First-principles data

## LaTiAlGe2 (I-4m2), V substituting for Ti, 1 in 5
r2SCAN results
substitution energy E_sub: 0.61 eV